| Compound | Case | Method | Remark | Barrier of the easiest single hop [eV] | Solution energy at the easiest hop's saddle (against bulk Zn) [eV] |
|---|---|---|---|---|---|
| Zn interstitial in a-Ta50C25N25 | relaxed from the largest voids, mean over sites | PBEsol on r2SCAN geometries | the same calculation in r2SCAN missed its lab check; a learned potential made the glass; single hops understate the barrier to diffusion | 1.54 | 2.28 |